First-principles data

HSE12 run on orthorhombic V5Ru3 (Cmmm, No. 65) finished: calculated bandgap = 0.00 eV
OFR2 run on MgZn2Se3 (P31m), on the lattice of MgZn2S3 finished: calculated bandgap = 2.43 eV
LDA run on cubic MnAl (Pm-3m, No. 221), (110) in-plane biaxial strain of +1.6% finished: calculated bandgap = 0.00 eV
r2SCAN run on tetragonal CsRb2ReO4 (I-4, No. 82) finished: calculated bandgap = 2.41 eV